DFT results

BaZrO3 (R-3c) by G0W0+BSE -> refractive index at 589 nm with excitons 2.186
GaAlS2 (P-6m2) by DFT-LDA -> hole mass (harmonic mean over directions) 0.462 m_e, shear modulus (Hill average) 21.98 GPa, Young's modulus (Hill average) 54.53 GPa, elastic constant C11 119.5 GPa, elastic constant C12 32.87 GPa
LiLaS2 (R3m, No. 160) by r2SCAN meta-GGA -> calculated smallest direct gap 2.847 eV
Fe2Ni2In (R-3m, No. 166) by SevenNet-0 (machine-learned potential) (remark: without LO-TO splitting) -> highest zone-center phonon 194 cm-1
LaFeF6 (Fm-3m, No. 225), -1.6% biaxial strain parallel to (110) by HSE06 hybrid DFT (remark: without LO-TO splitting) -> highest zone-center phonon 628 cm-1
Fr2In2I3Br (Pm) by HSE06 hybrid DFT -> calculated band gap 2.88 eV
Tl2In2BrCl5 (P1, No. 1) by DFT (PBEsol) -> longitudinal speed of sound in a polycrystal 2.247 km/s, transverse speed of sound in a polycrystal 0.973 km/s, elastic Debye temperature 103.4 K
IrRuO4 (Cmmm), 1 + 1 superlattice by SCAN+rVV10 -> density of states within about 0.4 eV of the Fermi level 0.437 states/eV per atom
Ca4BiS2I (I4/mmm, No. 139) by vdW-DF-cx -> calculated smallest direct gap 1.072 eV
KLi2LaP2 (P-3m1, No. 164) by LDA (VWN) -> calculated band gap 1.02 eV
Mg2ScCu (I4/mmm) by r2SCAN meta-GGA -> resistivity from phonons at 300 K (in the basal plane) 20.18 μΩ cm, resistivity from phonons at 300 K (along c) 20.78 μΩ cm, electron-phonon coupling constant λ 0.395, electrons' mean free path at 300 K 6.231 nm
RuO4 (ruthenium tetroxide) (I-42m, No. 121) by rVV10 -> volume 15.2 Å³/atom
Hf3TaC (Pm-3m, No. 221) by r2SCAN meta-GGA -> volume 18.1 Å³/atom
CaCu2O4 (Pmna, No. 53) by DFT (PBEsol) -> volume 12.1 Å³/atom
MgZnO2 (Cmmm, No. 65), P = 4.5 GPa by HSE06+BSE -> refractive index at 589 nm with excitons 1.898
Al2B3N5 (Imm2, No. 44), P = 3 GPa by HSE06 hybrid DFT -> calculated band gap 4.47 eV
ZrCuGe2 (P4/nmm, No. 129) by HSE12s -> lowest optical phonon at the zone centre (negative if imaginary) 97.97 cm⁻¹
ZrAgCu (I4mm, No. 107) by SevenNet-l3i5 (machine-learned potential) -> volume 17.3 Å³/atom
Ca3Se2Te (P-3m1, No. 164) by DFT (PBEsol) -> hole mass (harmonic mean over directions) 0.383 m_e, shear modulus (Hill average) 31.09 GPa, Young's modulus (Hill average) 76.61 GPa, elastic constant C11 86.44 GPa, elastic constant C12 24.52 GPa
YLuV2Se8 (I-4, No. 82), +1.5% biaxial strain parallel to (001) by TM -> volume 24.7 Å³/atom
CsTlCu2Cl4 (I222, No. 23) by DFT-LDA -> volume 26.6 Å³/atom
1T-palladium ditelluride by r²SCAN+rVV10 -> density of states within about 0.2 eV of the Fermi level 0.456 states/eV per atom, mean Fermi velocity 7.103 10⁵ m/s
Cu3As (tricopper arsenide) (Pm-3m, No. 221) by SOGGA11 -> highest zone-centre vibration of the computed cell 322.0 cm⁻¹
TiTaN2 (Pmmn, No. 59), in the TiMoN2 lattice by r2SCAN meta-GGA -> mean distance to the nearest neighbour 2.132 Å, mean distance from the Ta site to its 6 nearest neighbours 2.146 Å